DFT results

hexagonal Zr6TiBi2 in P-62m by r2SCAN -> electronic DOS in a window of about ±0.4 eV centered on the Fermi energy 0.745 states/eV per atom
orthorhombic TlP5 in Pmc21, substitutional Se on the P site (site 4 of 8), 1 out of 20 by TPSS -> theoretical largest energy gap near the Fermi level 0.426 eV, theoretical HOMO-LUMO energy gap ΔE_HL 0.000 eV
Ti2TaCu6 in P6/mmm, (10-10) surface, 12.6 Å film by HSE06 -> electron work function 4.5 eV
orthorhombic Rb2ZnGe in Cmcm by r2SCAN -> directionally averaged hole effective mass (harmonic mean) 1.310 m_0